First-principles data

CaMgAgEu [F-43m] | PBEsol (remark: not the ground state) | elastic Debye temperature 192.2 K
Cs2KMoCl6 [Fm-3m] | HSE06 | net moment 0.30 μB/atom
AlTlBi2 [I-42d] | rev-vdW-DF2 | density of states within about 0.2 eV of the Fermi level 0.123 states/eV per atom
cobalt palladium copper nitride (CoPdCu2N) [P4/mmm], -4.5% equibiaxial strain in (001) | r²SCAN | lattice constant a 3.737 Å | mean distance to the nearest neighbour 2.035 Å | shortest distance from N to its first shell of neighbours 1.868 Å
In3GaN2As2 [Cm], -1% equibiaxial strain in (010) | revM11 | calculated smallest direct gap 4.394 eV
intermetallic MgSc2Cd [P4/mmm] | HSE06 | lowest optical phonon at the zone centre (negative if imaginary) 83.04 cm⁻¹
OsGe [P213] | PET-MAD-S 1.6 (machine-learned potential) | energy of formation 0.11 eV/atom
SiGe3N4O2 [P1] | r²SCAN | highest zone-centre vibration of the computed cell 1004 cm⁻¹ | energy of mixing from Si2N2O and Ge2N2O in the Cmc21 structure 1.733 meV/atom